1. N_O in low-density a-InGaZnO4 (4.75 g/cm³), nearest neighbors of the original O atom: Ga (1.88 Å), Zn (2.01 Å), In (2.26 Å), In (2.45 Å): HISS (remark: a learned potential made the glass; not checked against measurements, and a related check on crystals missed; one site in one model) ΔE_rxn of O vacancy filling (½N2 reference, charge 0 → -1, EF = EC, negative when favored) -1.06 eV, ΔE_rxn of O vacancy filling (½N2 reference, charge +2 → -1, EF = EC, negative when favored) -1.84 eV
2. O-site N dopant in amorphous InGaZnO (In/Ga/Zn = 1/3/2), nearest neighbors of the original O atom: Ga (1.85 Å), In (2.06 Å), In (2.12 Å), Zn (2.47 Å): hybrid DFT (HSE06) (remark: a learned potential made the glass; not checked against measurements, and a related check on crystals missed; one site in one model) ΔE_rxn of O vacancy filling (½N2 reference, charge 0 → -1, EF = EC, negative when favored) 0.27 eV, ΔE_rxn of O vacancy filling (½N2 reference, charge +2 → -1, EF = EC, negative when favored) -0.91 eV
3. O-site F dopant in amorphous InGaZnO (In/Ga/Zn = 3/1/1), on O site, pre-defect bond distances 1.87 Å to Ga and 2.18/2.25/2.30 Å to In: hybrid DFT (HSE06) (remark: a learned potential made the glass; not checked against measurements; one site in one model) ΔE_rxn of O vacancy filling (½F2 reference, charge 0 → +1, EF = EC, negative when favored) -4.41 eV, ΔE_rxn of O vacancy filling (½F2 reference, charge +2 → +1, EF = EC, negative when favored) -4.58 eV
4. F on O's site in amorphous In-Ga-Zn oxide (In:Ga:Zn = 4:2:3), at an O site originally bonded to Zn at 1.94 Å, In at 2.12 Å, In at 2.24 Å, In at 2.28 Å: DFT (r2SCAN) (remark: a learned potential made the glass; not checked against measurements; one site in one model) ΔE_rxn of O vacancy filling (½F2 reference, charge 0 → +1, EF = EC, negative when favored) -4.95 eV, ΔE_rxn of O vacancy filling (½F2 reference, charge +2 → +1, EF = EC, negative when favored) -4.49 eV
5. O-site N dopant in amorphous InGaZnO (In/Ga/Zn = 4/1/1), per-site values, averaged: HISS (remark: a learned potential made the glass; not checked against measurements, and a related check on crystals missed; the sites that gave a value needn't be typical) ΔE_rxn of O vacancy filling (½N2 reference, charge +2 → -1, EF = EC, negative when favored) 0.53 eV
6. N on O's site in amorphous In-Ga oxide (In:Ga = 1:1), at an O site originally bonded to Ga at 1.82 Å, In at 2.03 Å, Ga at 2.11 Å: HSE06 (relaxed in HSE06) (remark: a learned potential made the glass; not checked against measurements, and a related check on crystals missed; one site in one model; includes a lasting rearrangement of the glass) ΔE_rxn of O vacancy filling (½N2 reference, charge 0 → -1, EF = EC, negative when favored) 0.81 eV
7. substitutional F on the O site in amorphous In-Ga-O (In:Ga = 1:5), on a threefold-coordinated O site with Ga (1.87, 1.89 Å) and In (2.13 Å) neighbors in the pristine host: HISS (remark: a learned potential made the glass; not checked against measurements; one site in one model) ΔE_rxn of O vacancy filling (½F2 reference, charge 0 → +1, EF = EC, negative when favored) -4.42 eV
8. O-site F dopant in amorphous InGaZnO (In/Ga/Zn = 1/1/2), O site with Ga–O = 1.90 Å, Zn–O = 2.08, 2.25 Å and In–O = 2.09 Å before defect formation: HISS (remark: a learned potential made the glass; not checked against measurements; one site in one model; includes a lasting rearrangement of the glass) ΔE_rxn of O vacancy filling (½F2 reference, charge 0 → +1, EF = EC, negative when favored) -3.59 eV, ΔE_rxn of O vacancy filling (½F2 reference, charge +2 → +1, EF = EC, negative when favored) -4.40 eV
9. substitutional F on the O site in amorphous In-Zn-O (In:Zn = 2:1), on O site, pre-defect bond distances 1.98 Å to Zn and 2.12/2.12/2.59 Å to In: hybrid DFT (HSE06) (remark: a learned potential made the glass; not checked against measurements; one site in one model) ΔE_rxn of O vacancy filling (½F2 reference, charge 0 → +1, EF = EC, negative when favored) -5.88 eV, ΔE_rxn of O vacancy filling (½F2 reference, charge +2 → +1, EF = EC, negative when favored) -4.29 eV
10. O-site N dopant in amorphous InGaZnO (In/Ga/Zn = 1/4/1), O site originally coordinated by three Ga at 1.82, 2.03 and 2.18 Å and one In at 2.34 Å: DFT (r2SCAN) (remark: a learned potential made the glass; not checked against measurements, and a related check on crystals missed; one site in one model) ΔE_rxn of O vacancy filling (½N2 reference, charge 0 → -1, EF = EC, negative when favored) -0.64 eV, ΔE_rxn of O vacancy filling (½N2 reference, charge +2 → -1, EF = EC, negative when favored) -0.83 eV
11. substitutional F on the O site in amorphous Ga-Zn-O (Ga:Zn = 5:1), at an O site with original Ga–O bond lengths of 1.84, 1.92 and 1.96 Å: DD-PBE0 (remark: a learned potential made the glass; not checked against measurements; one site in one model) ΔE_rxn of O vacancy filling (½F2 reference, charge 0 → +1, EF = EC, negative when favored) -3.90 eV, ΔE_rxn of O vacancy filling (½F2 reference, charge +2 → +1, EF = EC, negative when favored) -5.25 eV
12. O-site Cl dopant in amorphous InGaZnO (In/Ga/Zn = 2/3/1), O site originally coordinated by Ga (1.83 Å) and two In (2.01 and 2.33 Å): DD-PBE0 (remark: a learned potential made the glass; not checked against measurements; one site in one model) ΔE_rxn of O vacancy filling (½Cl2 reference, charge 0 → +1, EF = EC, negative when favored) 0.10 eV, ΔE_rxn of O vacancy filling (½Cl2 reference, charge +2 → +1, EF = EC, negative when favored) -2.63 eV
13. O-site F dopant in amorphous InGaZnO (In/Ga/Zn = 1/3/6), at an O site with original Zn–O bond lengths of 1.97, 1.97, 1.98 and 2.07 Å: HSE06 (relaxed in HSE06) (remark: a learned potential made the glass; not checked against measurements; one site in one model) ΔE_rxn of O vacancy filling (½F2 reference, charge 0 → +1, EF = EC, negative when favored) -4.23 eV, ΔE_rxn of O vacancy filling (½F2 reference, charge +2 → +1, EF = EC, negative when favored) -4.85 eV
14. substitutional N on the O site in amorphous Ga-Zn-O (Ga:Zn = 1:1), on O site, pre-defect bond distances 1.89 Å to Ga and 1.94/1.97/2.05 Å to Zn: DD-PBE0 (remark: a learned potential made the glass; not checked against measurements, and a related check on crystals missed; one site in one model) ΔE_rxn of O vacancy filling (½N2 reference, charge 0 → -1, EF = EC, negative when favored) -1.20 eV, ΔE_rxn of O vacancy filling (½N2 reference, charge +2 → -1, EF = EC, negative when favored) -4.13 eV
15. N on O's site in amorphous Ga-Zn oxide (Ga:Zn = 1:2), at an O site originally bonded to Ga at 1.83 Å, Ga at 1.85 Å, Zn at 1.99 Å: hybrid DFT (HSE06) (remark: a learned potential made the glass; not checked against measurements, and a related check on crystals missed; one site in one model) ΔE_rxn of O vacancy filling (½N2 reference, charge 0 → -1, EF = EC, negative when favored) -0.61 eV, ΔE_rxn of O vacancy filling (½N2 reference, charge +2 → -1, EF = EC, negative when favored) -2.19 eV
16. substitutional Cl on the O site in amorphous In-Zn-O (In:Zn = 1:5), at an O site with original Zn–O bond lengths of 1.94, 1.94, 2.03 and 2.14 Å: hybrid DFT (HSE06) (remark: a learned potential made the glass; not checked against measurements; one site in one model) ΔE_rxn of O vacancy filling (½Cl2 reference, charge 0 → +1, EF = EC, negative when favored) -2.41 eV, ΔE_rxn of O vacancy filling (½Cl2 reference, charge +2 → +1, EF = EC, negative when favored) -1.64 eV
17. substitutional F on the O site in amorphous Ga-Zn-O (Ga:Zn = 1:5), on O site, pre-defect bond distances 1.84 Å to Ga and 1.96/2.06/2.15 Å to Zn: DFT (r2SCAN) (remark: a learned potential made the glass; not checked against measurements; one site in one model) ΔE_rxn of O vacancy filling (½F2 reference, charge 0 → +1, EF = EC, negative when favored) -4.28 eV, ΔE_rxn of O vacancy filling (½F2 reference, charge +2 → +1, EF = EC, negative when favored) -5.36 eV
18. F on O's site in amorphous In-Ga-Zn oxide (In:Ga:Zn = 2:1:1), at an O site originally bonded to Ga at 1.87 Å, In at 2.10 Å, In at 2.25 Å: DFT (r2SCAN) (remark: a learned potential made the glass; not checked against measurements; one site in one model) ΔE_rxn of O vacancy filling (½F2 reference, charge 0 → +1, EF = EC, negative when favored) -4.98 eV, ΔE_rxn of O vacancy filling (½F2 reference, charge +2 → +1, EF = EC, negative when favored) -4.39 eV
19. O-site N dopant in amorphous InGaZnO (In/Ga/Zn = 3/2/1), O site, originally CN = 4 with r(Ga–O) = 1.98, 2.11 Å and r(In–O) = 2.12, 2.19 Å: hybrid DFT (HSE06) (remark: a learned potential made the glass; not checked against measurements, and a related check on crystals missed; one site in one model) ΔE_rxn of O vacancy filling (½N2 reference, charge 0 → -1, EF = EC, negative when favored) 0.42 eV, ΔE_rxn of O vacancy filling (½N2 reference, charge +2 → -1, EF = EC, negative when favored) 0.30 eV
20. F on O's site in amorphous In2O3, at an O site originally bonded to In at 2.12 Å, In at 2.15 Å, In at 2.17 Å, In at 2.47 Å: hybrid DFT (HSE06) (remark: a learned potential made the glass; not checked against measurements; one site in one model) ΔE_rxn of O vacancy filling (½F2 reference, charge 0 → +1, EF = EC, negative when favored) -4.69 eV, ΔE_rxn of O vacancy filling (½F2 reference, charge +2 → +1, EF = EC, negative when favored) -3.91 eV
21. substitutional Cl on the O site in amorphous In-Zn-O (In:Zn = 1:1), on O site, pre-defect bond distances 1.97 Å to Zn and 2.17/2.17/2.22 Å to In: hybrid DFT (HSE06) (remark: a learned potential made the glass; not checked against measurements; one site in one model) ΔE_rxn of O vacancy filling (½Cl2 reference, charge 0 → +1, EF = EC, negative when favored) -2.20 eV, ΔE_rxn of O vacancy filling (½Cl2 reference, charge +2 → +1, EF = EC, negative when favored) -1.59 eV
22. O-site F dopant in amorphous InGaZnO (In/Ga/Zn = 5/1/3), on O site, pre-defect bond distances 2.10 Å to Zn and 2.10/2.12/2.33 Å to In: HSE06 (relaxed in HSE06) (remark: a learned potential made the glass; not checked against measurements; one site in one model) ΔE_rxn of O vacancy filling (½F2 reference, charge 0 → +1, EF = EC, negative when favored) -4.29 eV, ΔE_rxn of O vacancy filling (½F2 reference, charge +2 → +1, EF = EC, negative when favored) -3.87 eV
23. substitutional Cl on the O site in amorphous In-Zn-O (In:Zn = 1:3), on O site, pre-defect bond distances 2.02 Å to Zn and 2.11/2.11/2.45 Å to In: HISS (remark: a learned potential made the glass; not checked against measurements; one site in one model) ΔE_rxn of O vacancy filling (½Cl2 reference, charge 0 → +1, EF = EC, negative when favored) -1.60 eV, ΔE_rxn of O vacancy filling (½Cl2 reference, charge +2 → +1, EF = EC, negative when favored) -1.15 eV
24. O-site N dopant in amorphous InGaZnO (In/Ga/Zn = 5/1/6), per-site values, averaged: DFT (r2SCAN) (remark: a learned potential made the glass; not checked against measurements, and a related check on crystals missed) ΔE_rxn of O vacancy filling (½N2 reference, charge 0 → -1, EF = EC, negative when favored) 1.27 eV, ΔE_rxn of O vacancy filling (½N2 reference, charge +2 → -1, EF = EC, negative when favored) 1.83 eV